First-principles data

Crystal; Symmetry; Case; Theory; Remark; Result
Fe; Im-3m; B migration by the interstitial mechanism, ferromagnetic, at the highest saddle for diffusion in three dimensions, B next to 4 Fe; RPBE; -; "ħω of B (softer of two modes perpendicular to the path, fixed host) 85 meV; higher vibrational energy ħω of B perpendicular to the migration path (host atoms fixed) 85 meV"
initially bare Ge(100), with buckled dimers (p(2×2)), then modified (added HCl: 1.6 per nm²); -; recoil ejection of Cl from the surface, kick along the outward normal to the Cl atom, which has 1 Cl-Ge bond to the surface and is outermost, 1.28 nm² cell at 0 K; r2SCAN molecular dynamics; not checked against measurements; "outward kinetic energy of the emitted chlorine atom far from the surface, estimated for a recoil of 4.036 eV 0.11 eV; outward kinetic energy of the emitted chlorine atom far from the surface, estimated for a recoil of 5.393 eV 1.58 eV"